Q: What does PBEsol on HSE06 geometries give for Zr on In's site next to interstitial O in bixbyite In2O3 [Ia-3] (charge 0, spin 1/2, on the In site with 6 O at a mean 2.19 Å, about C1 symmetry, nucleus: In with 6 O at 2.12 to 2.27 Å, 2.59 Å from the atom with the most spin) (remark: this charge is never the stable one; the sign means little, as η is near 1)?
A: The indium-115 quadrupole coupling constant eQV_zz/h is 148 MHz.

Q: What does DD-PBE0 on HSE06 geometries give for a Li-on-Zn substitution neighboring an Al-on-Zn substitution in monoclinic InGaZnO₄ (IGZO) [P2/m, No. 10] (Ga and Zn ordered in rows, charge +1, spin 1/2, about C1 symmetry, nucleus: In with 6 O at 2.15 to 2.26 Å, 3.12 Å from the atom with the most spin)?
A: The indium-115 quadrupole coupling constant eQV_zz/h is 206 MHz and the spin-up minus spin-down electron count in the atom's Voronoi cell is -0.003 electrons.